First-principles data

r2SCAN+U run on Rb2Fe4O7 in P-31m finished: magnetic moment per atom = 0.0 Bohr magnetons per atom
r2SCAN run on Ca4PdGa in C2/c finished: magnetic moment per atom = 0.1 Bohr magnetons per atom
r2SCAN+rVV10 run on La2MnSb4 in P-4m2 finished: magnetic moment per atom = 0.6 Bohr magnetons per atom
r2SCAN run on Na2Cu2TeO6 in C2/m finished: magnetic moment per atom = 0.0 Bohr magnetons per atom
r2SCAN run on La2Fe3CoSi4 in P-4m2 finished: magnetic moment per atom = 0.0 Bohr magnetons per atom
r2SCAN+rVV10 run on C12H12N10NiO4S2 in P-1 finished: magnetic moment per atom = 0.0 Bohr magnetons per atom
r2SCAN run on SrRuF6 in P-1 finished: magnetic moment per atom = 0.2 Bohr magnetons per atom
r2SCAN run on Rb2LiCuCl6 in Fm-3m finished: magnetic moment per atom = 0.0 Bohr magnetons per atom
r2SCAN run on ZrVSn in P4/nmm finished: magnetic moment per atom = 0.0 Bohr magnetons per atom
r2SCAN run on CrAlGe in Fdd2 finished: magnetic moment per atom = 0.0 Bohr magnetons per atom; vs experiment: CrAlGe (TiSi2 type, orthorhombic, Fddd): saturation moment per atom 0.138 μB (5 K, Arrott plot)
r2SCAN+U run on Rb3HgNi2F9 in P-3m1 finished: magnetic moment per atom = 0.0 Bohr magnetons per atom
r2SCAN run on YSc5Mg4 in P4/mmm finished: magnetic moment per atom = 0.0 Bohr magnetons per atom
r2SCAN run on Sr3Fe2Cu2As4 in P2/c finished: magnetic moment per atom = 0.0 Bohr magnetons per atom
r2SCAN+U run on K3Zn2CoF9 in P-3m1 finished: magnetic moment per atom = 0.0 Bohr magnetons per atom
r2SCAN+rVV10 run on MgInPuCl6 in P-31c finished: magnetic moment per atom = 0.6 Bohr magnetons per atom
r2SCAN run on Y5Ni2Pt in I4/mcm finished: magnetic moment per atom = 0.1 Bohr magnetons per atom
r2SCAN run on HfFeIrIn in F-43m finished: magnetic moment per atom = 0.0 Bohr magnetons per atom
r2SCAN+U run on CrVO4 in Imma finished: magnetic moment per atom = 0.0 Bohr magnetons per atom
r2SCAN+U run on Mg2Mn(PO4)2 in P21/c finished: magnetic moment per atom = 0.0 Bohr magnetons per atom
r2SCAN run on BaF3 in R-3m finished: magnetic moment per atom = 0.0 Bohr magnetons per atom
r2SCAN run on Cs2Pu3O8(SeO3)2 in P-1 finished: magnetic moment per atom = 0.3 Bohr magnetons per atom
r2SCAN run on Na2NpO4 in Pbam finished: magnetic moment per atom = 0.0 Bohr magnetons per atom
r2SCAN+U run on orthorhombic FeAlO3 finished: magnetic moment per atom = 0.0 Bohr magnetons per atom; vs experiment: saturation moment per atom 0.08 μB (orthorhombic, powder, approximate, spontaneous magnetization per Fe)
r2SCAN+U run on Ba3MnSb2O9 in P-3m1 finished: magnetic moment per atom = 0.0 Bohr magnetons per atom